Simulation summary

AuCu6 intermetallic [R-3m, #166], -0.5% uniaxial strain along [0001] by PBEsol (remark: doubtful) => uniaxial tensile stress (negative in compression) -1.022 GPa
RhCuAl4 intermetallic [I422, #97], +2% uniaxial strain along [001] by PBEsol => uniaxial tensile stress (negative in compression) 3.069 GPa
InCuO [P2/c], +3% uniaxial strain along [100] by PBEsol (remark: doubtful) => uniaxial tensile stress (negative in compression) 0.826 GPa
ordered Cd0.5Zn0.5S0.5Se0.5 [P3m1, #156], -3.6% uniaxial strain along [0001], other dimensions held by LDA => uniaxial tensile stress (negative in compression) -4.632 GPa
ordered Ge0.625Sn0.375 [P3m1, #156], -1.2% uniaxial strain along [0001] by PBE => uniaxial tensile stress (negative in compression) -1.214 GPa
Ta2O5 [Cmmm], +3% uniaxial strain along [001], other dimensions held by PBE => uniaxial tensile stress (negative in compression) 18.08 GPa
Ag3In2Sn intermetallic [P4/mmm, #123], +2.25% uniaxial strain along [100], other dimensions held by r2SCAN => uniaxial tensile stress (negative in compression) 1.880 GPa
FeI3O9 [P63, #173], +1.6% uniaxial strain along [0001] by PBE (remark: not the ground state) => uniaxial tensile stress (negative in compression) 0.318 GPa
calcium copper oxide CaCu2O2 [I41/amd, #141], +1.6% uniaxial strain along [110], other dimensions held by PBE (remark: doubtful) => uniaxial tensile stress (negative in compression) 1.408 GPa
PbSi2C2Sn [P3m1, #156], -1.2% uniaxial strain along [0001] by rev-vdW-DF2 => uniaxial tensile stress (negative in compression) -1.131 GPa
In5GaP6 [Pm], -4.5% uniaxial strain along [010], other dimensions held by LDA => uniaxial tensile stress (negative in compression) -6.287 GPa
potassium bismuth zirconium oxide KBiZr2O6 [Pmm2, #25], +3.6% uniaxial strain along [010], other dimensions held by PBE => uniaxial tensile stress (negative in compression) 6.368 GPa
strontium cobalt phosphide SrCo2P2 [I4/mmm, #139], -0.8% uniaxial strain along [001] by PBEsol (remark: doubtful) => uniaxial tensile stress (negative in compression) -0.612 GPa
In2GaSb2Bi [Imm2, #44], -3% uniaxial strain along [001] by PBEsol => uniaxial tensile stress (negative in compression) -0.978 GPa
scandium indium nitride Sc6InN7 [R-3m, #166], -3% uniaxial strain along [11-20], other dimensions held by PBEsol => uniaxial tensile stress (negative in compression) -13.88 GPa
CuIn2Sn2 intermetallic [C2/c, #15], -1.5% uniaxial strain along [010] by PBEsol (remark: doubtful) => uniaxial tensile stress (negative in compression) -1.544 GPa